At the PET-OMAD-S (machine-learned potential) level, the point defect Ge(Si) (site 6 of 8) in Ni3Co2Mo2Si8 in R3m (site fraction 1/24) shows a substitutional energy of 0.30 eV.